First-principles data

1. bare copper(111) versus amorphous HfO2, OH coverage 6.7 nm⁻², initial uptake of HfI4 after the inhibitor acetylacetone (enol) (100 Pa; a layer with a one-molecule gap in each cell wherever it stays), 10 Pa precursor partial pressure: transition-state theory on optB88-vdW//r2SCAN+rVV10 (no better than guessing on published processes) (remark: r2SCAN+rVV10 missed its lab check on sticking probabilities; first steps on ideal surfaces, not a film's selectivity; one patch of a glass that a learned potential made; the limits are for a further step that takes 1 s or no time; this approach missed its lab check on selectivity; uptake on Cu(111) may be too high; uptake on HfO2 is rough) lower estimate of log10 of the relative uptake rate, Cu(111) vs. HfO2, at T = 150 °C 0.0, upper limit of the log10 uptake-rate ratio Cu(111)/HfO2 at 150 °C 3.1